Simulation summary

formula	symmetry	system	functional	remark	result
RuPdNi2B2	Fmm2	-2.4% biaxial strain in the (010) plane	DFT-HSE06	doubtful: the average over energy may be far from the value at the Fermi level itself, and can even change the other way	electronic DOS in a window of about ±0.2 eV centered on the Fermi energy 0.262 states/eV per atom
HfV	Pm-3m	spins tetrahedral	DFT-PBEsol	-	net magnetization 0.00 Bohr magnetons per atom
Nb₂O₅	#51	(001) in-plane biaxial strain of -2%	DFT-r2SCAN	-	longest O–neighbour distance in the first coordination sphere 2.168 Å; strain perpendicular to the (001) plane 1.283 %
LaYAl₂O₆	#44	[100] axis strained uniaxially by -0.8%	HSE06@PBE	-	calculated VBM–CBM gap 6.02 eV
Pd8Se7S	P1	at 4.5 GPa	DFT-r2SCAN	-	unit cell dimension a 6.634 Å; b 6.682 Å; length of lattice vector c 6.845 Å; calculated density 7.860 g/cm^3; average nearest-neighbor distance ⟨dNN⟩ 2.392 Å; shortest center-to-vertex distance in the Pd coordination polyhedron 2.322 Å
FeCo₃Si₂	#12	at 5 gigapascals	DFT-r2SCAN	-	net magnetization 0.94 Bohr magnetons per atom
Mg₂HfGa	#123	-	DFT-r2SCAN	-	calculated density 6.474 g/cm^3; average nearest-neighbor distance ⟨dNN⟩ 2.922 Å; unit cell dimension a 4.133 Å; length of lattice vector c 4.458 Å; mean distance d_avg of the 12 nearest atoms from the Ga site 3.000 Å
FeCo₃Ge	#63	at 2 gigapascals	DFT-r2SCAN	-	net magnetization 1.51 Bohr magnetons per atom
In5GaN3As3	P3m1	at 20 GPa	DFT-PBEsol	-	calculated VBM–CBM gap 0.00 eV
BiAlH₆	#225	-	DFT-r2SCAN	-	electronic DOS in a window of about ±0.2 eV centered on the Fermi energy 0.065 states/eV per atom
WInOI₄	#12	-	r2SCAN+rVV10	doubtful: the average over energy may be far from the value at the Fermi level itself, and can even change the other way	electronic DOS in a window of about ±0.2 eV centered on the Fermi energy 0.514 states/eV per atom
Fe₂Pt	#164	at 5 gigapascals	r2SCAN-L	-	atomic volume 13.2 A^3/atom
AuAgS₄	#13	(001) in-plane biaxial strain of +1%	B1WC	-	calculated smallest direct gap 1.849 eV
C5FeO5	C2/c	-1% biaxial strain in the (001) plane	HSE06+D3	-	longest Fe–neighbour distance in the first coordination sphere 1.797 Å; strain perpendicular to the (001) plane 1.032 %
RhCu2	Cmcm	on the lattice of NiCu2	r2SCAN-L	-	calculated VBM–CBM gap 0.00 eV
CuInSe₂	#12	ordering with P2/m symmetry, 50% of pairs unlike	DFT-HSE06	doubtful: it includes the strain energy of another functional's geometry	ΔE vs. R3̄m order 0.009 meV per atom